{"formula": "CH3OH(ads) → CH3O(ads) + H(ads) on Rh(111) with 1.3 nm⁻² of preadsorbed hexafluoroacetylacetonate", "case": "1.57 nm² cell, hfac: hexafluoroacetylacetonate", "xc": "r²SCAN+rVV10//rev-vdW-DF2", "remark": "the same calculation in rev-vdW-DF2 missed its lab check on clean surfaces' barriers; the barrier may be too high, as the path starts above the reactants' lowest state; the slab's lower magnetic state isn't used", "ETS − EIS, with the adsorbed reactant as initial state [eV]": 1.35, "reverse reaction barrier with respect to separately adsorbed products [eV]": 1.26}